Computed values

With RPBE//rev-vdW-DF2, we obtain for the reaction PF3* → PF2* + F* on Al/Ru-terminated RuAl(110) (remark: not checked against measurements) a reaction energy (each species adsorbed separately) of -0.27 eV.
Calculations on the reaction BHOC(CF3)(CHC(CF3)(O))* → hfac* + BH* on Ir(100) (hfac: hexafluoroacetylacetonate) with RPBE//rev-vdW-DF2 (remark: not checked against measurements) yield a reaction energy (each species adsorbed separately) of -0.56 eV.
With rev-vdW-DF2//r2SCAN+rVV10, we obtain for the etch step (*O)3Si(OH) + HF(g) + NH3(g) → (*O)2SiF(OH) + *OH + NH3(g) (HF breaking the Si-O back bond, with NH3 as the proton's relay) on silanol-terminated alpha-cristobalite SiO2 (101) surface, 4.9 OH nm⁻², all single silanols (1.63 nm² cell) (remark: not checked against measurements) a reaction energy (from the separated reactants to the separated products) of 0.10 eV and a reaction energy (from the separated reactants to the separated products, at the best site found) of -0.42 eV.
Calculations on the step in which adsorbed TiCl4 and adsorbed H react to give adsorbed TiCl3 and adsorbed HCl on Si/Ti-terminated Ti5Si3(0001) with optB88-vdW//rev-vdW-DF2 (remark: this method puts whole depositions too far uphill; the program warned about an electronic state) yield a reaction energy (each species adsorbed separately) of 1.50 eV.
Calculations on the reaction O-H* + O-Zr(NEtMe)3* → (O)2Zr(NEtMe)2* + HNEtMe (later ligand exchange; following O-H* + Zr(NEtMe)4 → O-Zr(NEtMe)3* + HNEtMe; the grafted Zr is bonded to one O and one OH of the surface) on hydroxylated hexagonal La2O3(0001) with a surface OH concentration of 10.0 × 10¹⁴ cm⁻² (1.20 nm² cell) with RPBE//r2SCAN+rVV10 (remark: not checked against measurements) yield a reaction energy (to the separated products) of -0.93 eV, a reaction energy (to the separated products, at the best site found) of -0.89 eV, a reaction energy (to the adsorbed products, before desorption) of -0.38 eV and a desorption energy of the gaseous product of -0.55 eV.
Calculations on cyclo[C(O)CCH2CHCHCHCHCH]* + * → cyclo[C(O)CCH2CHCHCCHCH]* + H* over Rh(100) with rev-vdW-DF2 (remark: not checked against measurements) yield a reaction energy (each species adsorbed separately) of -0.18 eV.
Calculations on the reaction HCOOH* → HCO* + OH* on Ru(10-15) precovered with 1.2 chd per nm² (1.69 nm² cell, chd: 1,3-cyclohexadiene) with RPBE//rev-vdW-DF2 (remark: not checked against measurements) yield a reaction energy (each species adsorbed separately) of -0.30 eV.
Calculations on the reaction N-SiH(NMe2)2* + N → N-SiH(NMe2)(NMeCH2)* + NH (hydrogen abstraction by a radical; following N-H* + SiH(NMe2)3 → N-SiH(NMe2)2* + HNMe2; the grafted Si is bonded to one NH of the surface) on β-Si3N4(0001) terminated with 6.0 NH2 and 6.0 NH groups per nm² (1.50 nm² cell) with RPBE//r2SCAN+rVV10 (remark: not checked against measurements) yield a reaction energy (from the separated reactants to the separated products) of 0.22 eV, a reaction energy (from the separated reactants to the adsorbed products, before desorption) of 0.15 eV and a desorption energy of the gaseous product of 0.07 eV.
With r2SCAN+rVV10, we obtain for the reaction O-H* + Zn(acac)2 → O-Zn(acac)* + Hacac (first ligand exchange) on hydroxylated wurtzite ZnO(0001), OH_br density = 5.6 nm⁻² (br = bridging) (1.08 nm² cell) (remark: not checked against measurements; the polar slab has an unscreened field) a reaction energy (from the separated reactants to the separated products) of -0.19 eV, a reaction energy (from the separated reactants to the adsorbed products, before desorption) of -1.05 eV and a desorption energy of the gaseous product of 0.87 eV.
Calculations on the surface reaction ScI2* + H* → ScI* + HI* on ScSi(010) (setting c < a < b) with a mixed Sc/Si surface termination with r2SCAN+rVV10//rev-vdW-DF2 (remark: this method puts whole depositions too far uphill) yield a reaction energy (each species adsorbed separately) of 3.30 eV.
With optB88-vdW//rev-vdW-DF2, we obtain for CH3NC(CH)N* → CH3NCCH* + N* on Al/Cu-terminated θ-CuAl2(101) (remark: not checked against measurements; the surface itself rearranges) a reaction energy (each species adsorbed separately) of 0.46 eV.
Calculations on Zr(C2H5)I3* → Zr(C2H4)I3* + H* over the clean Al-terminated D023-ZrAl3(110) surface with rev-vdW-DF2 (remark: this method puts whole depositions too far uphill) yield a reaction energy (each species adsorbed separately) of -0.01 eV.
Calculations on the reaction Hf(CH3)(Cp)* → Hf(Cp)* + CH3* on Hf/N-terminated HfN(100) with optB88-vdW//rev-vdW-DF2 (remark: this method puts whole depositions too far uphill) yield a reaction energy (each species adsorbed separately) of 0.73 eV.
Calculations on the reaction O-H* + SiCl4 → O-SiCl3* + HCl (first ligand exchange) on hydroxylated anatase TiO2(001) with 4.7 terminal OH/nm² (1.28 nm² cell) with RPBE//r2SCAN+rVV10 (remark: not checked against measurements) yield a reaction energy (from the separated reactants to the separated products, at the best site found) of 0.01 eV.
Calculations on the reaction Ge-Ge + NH3 → Ge-NH2 + H-Ge of one molecule with one Ge-Ge bond in amorphous GeSe (at one 2.5 Å bond picked for a low transition state and for a low product, with the attacked Ge bonded to 3 Se and 1 Ge, and the leaving Ge to 4 Ge at angles of 82°, 107° and 112° to the bond) with rev-vdW-DF2 on r2SCAN+rVV10 geometries (remark: the same calculation in r2SCAN+rVV10 missed its lab check on reaction energies; a learned potential made the glass) yield a reaction energy (from the free gas and the empty glass, negative if favourable) of 0.59 eV.
With ωB97M-V//r2SCAN+rVV10, we obtain for the etch step (*AsH)(*Cl)InCl2 → the surface without it + InCl3(g) (InCl3 leaving; once the site has reacted with 3 HCl) on clean InAs(110) (1.57 nm² cell) (remark: not checked against measurements) a reaction energy (to the separated products) of 1.88 eV and a desorption energy of the gaseous product of 1.88 eV.